Computed values

r2SCAN meta-GGA predicts that Ti6CoGe2 (P-62m) (remark: metallic, and in good metals electrons carry most of the heat) has a bulk over shear modulus of 1.88, a longitudinal sound speed of 6.40 km/s, a transverse sound speed of 3.57 km/s, a mean sound speed of 3.97 km/s, a Debye temperature of 473 K and a minimum lattice thermal conductivity of 1.2 W/(m K).